Calculated properties

formula  space group  functional  film's extinction coefficient k at 248 nm  film's refractive index n at 248 nm
Bi2CuO4  P4/ncc, tetragonal  r²SCAN+U with the gap of HSE06, with independent particles  0.36  3.03